DFT results

monoclinic ZrNbSn2Te2Se6 [Pm, no. 6] was studied in BEEF-vdW (remark: doubtful: it includes the strain energy of another functional's geometry), where its mixing enthalpy with respect to Pm ZrNbSn2Te8 and Pm ZrNbSn2Se8 equals -3.081 meV/atom.